Formula  Symmetry  Case  Functional  Remark  γ_surf [J/m2]
cubic Cu₂O (copper(I) oxide)  Pn3̄m  (111)-oriented surface, 4.9 Å film  WC  doubtful: it includes the strain energy of another functional's geometry  1.30